Simulation summary

Crystal & Symmetry & System & Method & Remark & Result \\
\hline
Hg3Cd2Te5 & R3m, No. 160 & - & PBEsol & - & shear modulus (Hill average) 14.02 GPa; Young's modulus (Hill average) 37.83 GPa; elastic constant C11 64.95 GPa; elastic constant C12 32.57 GPa; elastic constant C13 28.06 GPa; elastic constant C33 68.14 GPa \\
W5Ti2 & R-3m, No. 166 & - & HISS & - & density of states within about 0.2 eV of the Fermi level 0.636 states/eV per atom \\
In2Ti4CO & P-3m1, No. 164 & - & PBEsol+DMFT & - & largest lasting moment of a d shell in the paramagnet 0.238 μB; largest instantaneous moment of a d shell 1.633 μB; mass enhancement of the quasiparticles 1.269 \\
Cu2Zn3V & P4/mmm, No. 123 & - & PBEsol & - & elastic constant C33 184.2 GPa; elastic constant C44 101.3 GPa; Drude plasma energy (mean over directions) 5.898 eV; Drude plasma energy (in the basal plane) 6.399 eV; Drude plasma energy (along c) 4.741 eV; resistivity times mean free path, ρλ (mean over directions) 9.411 10⁻¹⁶ Ω m² \\
Ga3InP3Sb & P3m1, No. 156 & +0.8% biaxial strain in the (11-20) plane & HSEsol+SOC & - & energy relative to the unstrained cell 1.545 meV/atom; mean in-plane stress, positive in tension 1.321 GPa \\
In4HgAs4Se & R3m, No. 160 & - & r2SCAN & - & volume 28.7 Å³/atom \\
SnLiCsBr4Cl2 & C2, No. 5 & -3% biaxial strain in the (001) plane, other dimensions held & HSE06 & - & lowest optical phonon at the zone centre (negative if imaginary) 29.11 cm⁻¹ \\
Ag2MgSiSe4 & I-42m, No. 121 & +3% uniaxial strain along [001], other dimensions held & HSE06 & - & theoretical band gap 1.66 eV \\
Au2HgGeS2Te2 & C2 & - & PBEsol & without LO-TO splitting & highest zone-center phonon frequency 339 cm-1 \\
NiPt2Co & P2/m, No. 10 & - & HSE12 & - & theoretical band gap 0.00 eV \\
B3 BeS & - & at 4.5 GPa & LDA & - & mean electronic relative permittivity 5.492; long-wavelength refractive index (mean over directions) 2.343; birefringence (extraordinary less ordinary index) 0.000 \\
Sc2RhNi & P4/mmm & - & MS-PBEl & - & density of states within about 0.2 eV of the Fermi level 0.500 states/eV per atom; mean Fermi velocity 5.078 10⁵ m/s \\